Formula & Case & Method & Remark & Open-circuit longitudinal sound velocity along the c axis [km/s] \\
\hline
wurtzite ZnO doped with 25% Cd on the cation sites & (0001) film, equibiaxial strain -1%, one SQS realization, cell contents Zn36Cd12O48 & r²SCAN+rVV10 & not checked against measurements & 6.01 \\
In-substituted wurtzite AlN (16.7% of all cation sites) with neighboring c-plane cation layers filled one by one & σ = 0, Al40In8N48 supercell & PBEsol & - & 9.40 \\
wurtzite GaN doped with 16.7% Gd on the cation sites & (0001) film, equibiaxial strain -2%, one SQS realization, cell contents Ga40Gd8N48 & r2SCAN & not checked against measurements & 6.92 \\
wurtzite AlN doped with 8.33% Sc on the cation sites & (0001) film, equibiaxial strain +2%, one SQS realization, cell contents Al44Sc4N48 & r²SCAN+rVV10 & not checked against measurements & 10.06 \\
wurtzite Al0.83Sc0.17N doped with 12.5% Gd on the cation sites & fully relaxed Al34Sc8Gd6N48 supercell, one special quasi-random structure & LDA & - & 7.88 \\
wurtzite GaN with Y on 33.3% of the cation sites & (0001) film at +1% biaxial strain, one quasi-random Ga32Y16N48 cell & LDA & not checked against measurements & 6.44 \\
wurtzite Al0.67Sc0.33N doped with 8.33% Y on the cation sites & (0001) film, equibiaxial strain +2%, one SQS realization, cell contents Al28Sc16Y4N48 & LDA & not checked against measurements & 7.85 \\
wurtzite Al0.67Sc0.33N doped with 8.33% Ga on the cation sites & fully relaxed Al28Sc16Ga4N48 supercell, one special quasi-random structure & r2SCAN & - & 8.54 \\
wurtzite GaN doped with 33.3% In on the cation sites & (0001) film, equibiaxial strain -2%, one SQS realization, cell contents Ga32In16N48 & r²SCAN+rVV10 & not checked against measurements & 7.47 \\
zinc- and tin-codoped wurtzite GaN, with 4.17% and 4.17% of cation sites occupied, respectively & fully relaxed Ga44Zn2Sn2N48 supercell, one special quasi-random structure & r2SCAN & not checked against measurements & 7.96 \\
wurtzite Al0.67Sc0.33N with Y on 16.7% of the cation sites & (0001) film at +2% biaxial strain, one quasi-random Al24Sc16Y8N48 cell & PBEsol & not checked against measurements & 7.44 \\
zinc- and silicon-codoped wurtzite AlN, with 16.7% and 16.7% of cation sites occupied, respectively & (0001) film, equibiaxial strain +3%, one SQS realization, cell contents Al32Zn8Si8N48 & LDA & not checked against measurements & 9.55 \\
La-substituted wurtzite AlN (16.7% of all cation sites) with substitution limited to every second c-plane cation layer & σ = 0, Al40La8N48 supercell & r2SCAN & - & 8.90 \\
wurtzite Al0.75Sc0.25N doped with 2.08% B on the cation sites & fully relaxed Al35Sc12BN48 supercell, one special quasi-random structure & r²SCAN+rVV10 & - & 9.36 \\
wurtzite GaN doped with 50% Sc on the cation sites & (0001) film, equibiaxial strain 0%, one SQS realization, cell contents Ga24Sc24N48 & r2SCAN & not checked against measurements & 6.62 \\
wurtzite Al0.67Sc0.33N with Ti on 4.17% of the cation sites and C on 4.17% of the anion sites & stress-free, one quasi-random Al30Sc16Ti2C2N46 cell & r2SCAN & - & 8.67 \\